Q: What does transition-state theory on RPBE with r²SCAN+rVV10's prefactor give for a single Cu adatom on W(110) with 0.25 ML Ti substituted into the top layer (remark: not checked against measurements; the added element's arrangement is assumed)?
A: The site-to-site jump frequency per path along the easiest direction at 25 °C is 48000 s⁻¹, the site-to-site jump frequency per path along the easiest direction at 100 °C is 1.7e+06 s⁻¹, the site-to-site jump frequency per path along the easiest direction at 250 °C is 9.5e+07 s⁻¹ and the site-to-site jump frequency per path along the easiest direction at 400 °C is 9e+08 s⁻¹.

Q: What does transition-state theory on r²SCAN+rVV10 give for a single Mo adatom on Ir(111) under 1.5% of biaxial tension (remark: not checked against measurements)?
A: The site-to-site jump frequency per path along the easiest direction at 25 °C is 230 s⁻¹, the site-to-site jump frequency per path along the easiest direction at 100 °C is 25000 s⁻¹, the site-to-site jump frequency per path along the easiest direction at 250 °C is 5.5e+06 s⁻¹ and the site-to-site jump frequency per path along the easiest direction at 400 °C is 1.1e+08 s⁻¹.

Q: What does transition-state theory on PBEsol with r²SCAN+rVV10's prefactor give for a single Ag adatom on Ag(111) (remark: the same calculation in r2SCAN+rVV10 missed its lab check on barriers; only a scale, as the barrier is under 3 kT)?
A: The site-to-site jump frequency per path along the easiest direction at 25 °C is 9.4e+10 s⁻¹, the site-to-site jump frequency per path along the easiest direction at 100 °C is 1.6e+11 s⁻¹, the site-to-site jump frequency per path along the easiest direction at 250 °C is 2.9e+11 s⁻¹ and the site-to-site jump frequency per path along the easiest direction at 400 °C is 4.1e+11 s⁻¹.

Task: estimate the transition-state theory on PBEsol with r²SCAN+rVV10's prefactor result for one adsorbed C atom on an Mo(110) substrate (remark: the same calculation in r2SCAN+rVV10 missed its lab check on barriers).
Answer: site-to-site jump frequency per path along the easiest direction at 25 °C 7.3e-08 s⁻¹, site-to-site jump frequency per path along the easiest direction at 100 °C 0.00078 s⁻¹, site-to-site jump frequency per path along the easiest direction at 250 °C 30 s⁻¹ and site-to-site jump frequency per path along the easiest direction at 400 °C 11000 s⁻¹

Task: estimate the transition-state theory on RPBE with r²SCAN+rVV10's prefactor result for a single Co adatom on 1 ML pseudomorphic Rh/Ru(0001) (remark: not checked against measurements; the added element's arrangement is assumed; only a scale, as the barrier is under 3 kT).
Answer: site-to-site jump frequency per path along the easiest direction at 400 °C 1e+11 s⁻¹

Task: estimate the transition-state theory on r²SCAN+rVV10 result for a single Mo adatom on Cu(100) with Ga in a quarter of its top layer (remark: not checked against measurements; the adatom is metastable, as it's lower once it enters or rearranges the surface; the added element's arrangement is assumed).
Answer: site-to-site jump frequency per path along the easiest direction at 25 °C 30000 s⁻¹, site-to-site jump frequency per path along the easiest direction at 100 °C 1.2e+06 s⁻¹, site-to-site jump frequency per path along the easiest direction at 250 °C 7.7e+07 s⁻¹ and site-to-site jump frequency per path along the easiest direction at 400 °C 7.9e+08 s⁻¹

Q: What does transition-state theory on RPBE with r²SCAN+rVV10's prefactor give for one adsorbed Co atom on an Os(0001) substrate (remark: the same calculation in r2SCAN+rVV10 missed its lab check on barriers)?
A: The site-to-site jump frequency per path along the easiest direction at 25 °C is 2.5e+07 s⁻¹, the site-to-site jump frequency per path along the easiest direction at 100 °C is 2.7e+08 s⁻¹, the site-to-site jump frequency per path along the easiest direction at 250 °C is 3.9e+09 s⁻¹ and the site-to-site jump frequency per path along the easiest direction at 400 °C is 1.7e+10 s⁻¹.

Task: estimate the transition-state theory on r²SCAN+rVV10 with RPBE's prefactor result for a single Mo adatom on Co(0001) with Sn in a quarter of its top layer (remark: not checked against measurements; the adatom is metastable, as it's lower once it enters or rearranges the surface; the added element's arrangement is assumed).
Answer: site-to-site jump frequency per path along the easiest direction at 25 °C 0.0012 s⁻¹, site-to-site jump frequency per path along the easiest direction at 100 °C 1.4 s⁻¹, site-to-site jump frequency per path along the easiest direction at 250 °C 4400 s⁻¹ and site-to-site jump frequency per path along the easiest direction at 400 °C 380000 s⁻¹

Task: estimate the transition-state theory on HSE06//r²SCAN+rVV10 with r²SCAN+rVV10's prefactor result for the Ge monomer on monolayer MoS<sub>2</sub> (remark: the same calculation in r2SCAN+rVV10 missed its lab check on barriers; functionals disagree on its spin).
Answer: site-to-site jump frequency per path along the easiest direction at 25 °C 9.1e+07 s⁻¹, site-to-site jump frequency per path along the easiest direction at 100 °C 5.4e+08 s⁻¹, site-to-site jump frequency per path along the easiest direction at 250 °C 4.1e+09 s⁻¹ and site-to-site jump frequency per path along the easiest direction at 400 °C 1.3e+10 s⁻¹

Q: What does transition-state theory on RPBE with r²SCAN+rVV10's prefactor give for an isolated ruthenium adatom on the (110) surface of tantalum subjected to 1.5% tensile biaxial strain (remark: not checked against measurements)?
A: The site-to-site jump frequency per path along the easiest direction at 25 °C is 7.8 s⁻¹, the site-to-site jump frequency per path along the easiest direction at 100 °C is 1500 s⁻¹, the site-to-site jump frequency per path along the easiest direction at 250 °C is 570000 s⁻¹ and the site-to-site jump frequency per path along the easiest direction at 400 °C is 1.6e+07 s⁻¹.

Q: What does transition-state theory on RPBE give for one adsorbed Mo atom on an Fe(100) substrate (remark: the same calculation in r2SCAN+rVV10 missed its lab check on barriers)?
A: The site-to-site jump frequency per path along the easiest direction at 25 °C is 1.2e+08 s⁻¹, the site-to-site jump frequency per path along the easiest direction at 100 °C is 7.6e+08 s⁻¹, the site-to-site jump frequency per path along the easiest direction at 250 °C is 6.5e+09 s⁻¹ and the site-to-site jump frequency per path along the easiest direction at 400 °C is 2.1e+10 s⁻¹.

Task: estimate the transition-state theory on PBEsol with r²SCAN+rVV10's prefactor result for a single Co adatom on Si(100)-(2×1), with one H on each dimer atom (remark: the same calculation in r2SCAN+rVV10 missed its lab check on barriers; it lies within the top layers, so is no ordinary adatom).
Answer: site-to-site jump frequency per path along the easiest direction at 25 °C 3.8e-19 s⁻¹, site-to-site jump frequency per path along the easiest direction at 100 °C 8.5e-13 s⁻¹, site-to-site jump frequency per path along the easiest direction at 250 °C 1.5e-05 s⁻¹ and site-to-site jump frequency per path along the easiest direction at 400 °C 0.16 s⁻¹

Task: estimate the transition-state theory on RPBE with PBEsol's prefactor result for an isolated copper adatom on the (111) surface of rhodium subjected to 3% tensile biaxial strain (remark: not checked against measurements; the program warned about an electronic state; only a scale, as the barrier is under 3 kT).
Answer: site-to-site jump frequency per path along the easiest direction at 250 °C 2.1e+11 s⁻¹ and site-to-site jump frequency per path along the easiest direction at 400 °C 3.4e+11 s⁻¹